r2SCAN on r2SCAN+rVV10 geometries predicts that a surface Si atom (bonded to 3 O, and to O of the adsorbate; 1.2 Å below the adsorbate-free surface's top heavy atom) beside reacted MeCHO (inserted into a surface Si-O bond) on amorphous SiO₂ bearing 4.1 OH groups per square nanometer (θ = 0.69 nm⁻²) (remark: one small patch, and a learned potential made the glass; the surface is metastable, as it has a lower form; other products may be lower) has a Bader charge on Si in the ground state of 3.23 e and a Si Bader charge (core-hole state, incl. hole charge) of 3.50 e.